DFT results

B2CrFe3 (Fmm2, orthorhombic) was studied in GGA-PBEsol, where its formation energy from the elements equals -0.4 eV atom⁻¹.
CsRbO2 (C2221) was studied in r²SCAN, where its formation energy from the elements equals -1.1 eV atom⁻¹.
Lu2Ni2Pb (P4/mbm, tetragonal) (NM calculation) was studied in r²SCAN, where its formation energy from the elements equals -0.5 eV atom⁻¹.
La3Bi5O8Te4 (P4mm) was studied in r²SCAN+D4, where its formation energy from the elements equals -1.9 eV atom⁻¹.